Calculated properties

[PBEsol] Al₃InP₃Sb (#25), ε_[001] = -1%, uniaxial (remark: doubtful): mean electron mass = 0.29 m_e
[HSE06] Sn₃TiS₇Te (#156) (remark: doubtful: it includes the strain energy of another functional's geometry): energy of formation = -0.56 eV/atom
[GW (G₀W₀@r2SCAN)] AgC₆F₅ (#63), applied [001]–[100] shear of +3.38%: theoretical smallest direct gap = 5.486 eV
[PBEsol] MgNdPO (#166): largest spin moment on one atom = 2.845 μB
[vdW-DF2] SiHBr3 (P63), at 8 GPa: volume = 22.3 Å³/atom
[LDA] PdMoTiTa (#99): volume = 15.4 Å³/atom
[r2SCAN] CoMoGe (#62), P = 6 GPa (remark: doubtful: the average over energy may be far from the value at the Fermi level itself, and can even change the other way): density of states within about 0.4 eV of the Fermi level = 0.826 states/eV per atom
[PET-MAD-S 1.6+D3(BJ) (machine-learned potential)] face-centered cubic Rn, relaxed from fcc: shear modulus (Hill average) = 0.66 GPa, Young's modulus (Hill average) = 1.85 GPa, elastic constant C11 = 3.61 GPa, elastic constant C12 = 3.23 GPa, elastic constant C44 = 1.42 GPa, Poisson's ratio (Hill average) = 0.408
[HSE06] CoTaSc₂ (#44), +2% (010) biaxial strain, out-of-plane dimension fixed: density of states within about 0.2 eV of the Fermi level = 0.457 states/eV per atom, mean Fermi velocity = 4.464 10⁵ m/s, energy relative to the unstrained cell = 12.59 meV/atom, mean in-plane stress, positive in tension = 5.307 GPa
[r2SCAN+rVV10] Ru₂Co₃ (#123): density of states within about 0.2 eV of the Fermi level = 1.115 states/eV per atom, spin polarisation near the Fermi level = -22.23 %, largest spin moment on one atom = 1.972 μB
[HSE06] InPd₅ (#65): theoretical band gap = 0.00 eV
[r2SCAN] NiCuMn₂Se₄ (#111) (remark: doubtful): volume = 23.9 Å³/atom
[TASK] Ba2LaRuO6 (R-3), -0.8% uniaxial strain along [1-100] (remark: doubtful: the cells may differ in a second way, such as a distortion that only some of them made, so their differences needn't come from the stated change): theoretical band gap = 1.31 eV
[PBEsol] NiIrZr₂Ge₄ (#6), +3% strain along [001], no Poisson relaxation: density of states within about 0.2 eV of the Fermi level = 0.377 states/eV per atom, energy relative to the unstrained cell = 9.936 meV/atom, uniaxial stress, positive in tension = 6.199 GPa
[HSE06] LiLu2NbO6 (P21/c): mean electron mass = 1.26 m_e
[MGGAC] HgSiSe (#11): reflectance at 589 nm = 62.44 %, refractive index at 193 nm = 0.986, extinction coefficient at 193 nm = 1.685